{"compound": "Y₃Co", "space_group": "Pnma", "method": "r2SCAN", "maximum sphere-projected spin moment [μB]": 0.99, "stabilization energy of the best altermagnetic state over the best competing magnetic state [meV per magnetic atom]": -4.1}
{"compound": "Sc8Co2In", "space_group": "C2/m", "method": "r2SCAN", "maximum sphere-projected spin moment [μB]": 0.82}
{"compound": "Cr₂MnRuN", "space_group": "Amm2", "method": "r2SCAN", "maximum sphere-projected spin moment [μB]": 2.94}
{"compound": "FeZr₂S₄", "space_group": "Cm", "method": "r2SCAN", "maximum sphere-projected spin moment [μB]": 2.55}